Simulation summary

At the DFT-HSE06 level, neutral H in an interstitial position in In₃Ni₃Mg₂ (space group P6₃/mcm) (32-atom supercell, referenced to the pure elements) (remark: doubtful: it includes the strain energy of another functional's geometry) shows a defect formation energy of -0.10 eV. According to rMS-RPBEl, neutral B in an interstitial position in Cu₉NiPt₂ (space group Cmmm) (periodic cell with 24 atoms) has a density of states within about 0.4 eV of the Fermi energy of 0.360 states/eV per atom. According to DFT-PBEsol, high-pressure Ama2 lithium tetrahydridoborate has a unit cell dimension a of 6.181 Å, a b lattice parameter of 5.611 Å and a unit-cell edge length c of 5.565 Å. At the DFT-HSE06 level, a Ga dopant on a Si site (site 1 of 2) in TaSiC₂ (space group Cm) (1 out of 12) shows a substitution energy of 0.63 eV. At the r²SCAN+D3(BJ) level, RhGa₈Se₇ (space group C2/m) (dopants close together) shows a defect–defect interaction energy (negative if attractive) of -1.361 eV. According to DFT (LDA), a neutral Mo antisite on the Ag site in a sheet of MoAg₂Br₆ (periodic cell with 36 atoms) has an electron work function of 5.85 eV. At the DFT-r2SCAN level, BiFe₂SbO₈ (space group Immm) (remark: not the ground state) shows an enthalpy of formation of -1.37 eV per atom. Experiment gives bulk ScB2 (P6/mmm) a band gap of 0 eV (a metal, no gap). According to DFT-HSE06, the (10-11) surface of AlB2-type ScB2 (space group P6/mmm) (4.3 Å film) has a calculated bandgap energy of 0.00 eV. At the DFT-r2SCAN level, a Zn dopant on an Al site in AlPd₃ (space group P4/mbm) (1 out of 8) shows a unit cell dimension a of 5.353 Å, a unit-cell edge length c of 4.071 Å, an average nearest-neighbor distance at the 8-coordinate dopant site of 2.619 Å and a volume change per atom of 0.057 %. At the HSE03 level, NaKGe₂As₂(11-20) (space group P3m1) (d_slab = 7.6 Å) shows a calculated bandgap energy of 0.85 eV. At the DFT-HSE06 level, a neutral O interstitial in BaCaLa2Rh (space group P4/mmm) (30-atom cell, from the pure elements) (remark: doubtful: it includes the strain energy of another functional's geometry) shows a defect formation energy of -5.13 eV. According to DFT-r2SCAN, a W dopant on a vanadium site in VInCd₂As₄ (space group I-4) (1 out of 4) has a density of states within about 0.4 eV of the Fermi energy of 0.250 states/eV per atom.